r2SCAN gives SrAg₅Ga₇ (Imm2, #44) a worst-axis ρ0λ of 21.2 ×10⁻¹⁶ Ω m².
r2SCAN gives ScNi₃ (R3̄m, #166) a worst-axis ρ0λ of 20.1 ×10⁻¹⁶ Ω m² and a degree of spin polarization of the current of 5 %.
r2SCAN predicts that EuIr2B2 (Fddd) has a worst-axis ρ0λ of 45.0 ×10⁻¹⁶ Ω m² and a degree of spin polarization of the current of 17 %.
r2SCAN predicts that SrMg₅Al₂ (Immm, #71) has a worst-axis ρ0λ of 18.7 ×10⁻¹⁶ Ω m².
r2SCAN predicts that ScIr₂Si₄ (Pnma, #62) has a worst-axis ρ0λ of 79.4 ×10⁻¹⁶ Ω m².
r2SCAN gives Y₈GaP₃Se₄ (R3̄m, #166) a worst-axis ρ0λ of 30.7 ×10⁻¹⁶ Ω m².
r2SCAN gives Ti₃Zn₂In₂ (Cmmm, #65) a worst-axis ρ0λ of 56.7 ×10⁻¹⁶ Ω m².
r2SCAN gives YbOsB₂ (Pnma, #62) a worst-axis ρ0λ of 312 ×10⁻¹⁶ Ω m².